{"compound": "Rb3Sc2USe6", "space_group": "C2/m", "method": "r2SCAN+rVV10", "energy above the convex hull [meV per atom]": 12, "cohesive energy Ec [eV/atom]": 4.53, "ρ_calc [g/cc]": 5.09}